Crystal	Space group	Case	Functional	Remark	Electron affinity χ [eV]
WMoO6	Pm	sheet, 1 layer	optB86b-vdW	doubtful	7.68
CdZnSeTe	R3m	(11-20) surface, 4.3 Å film	GGA-PBEsol	-	3.48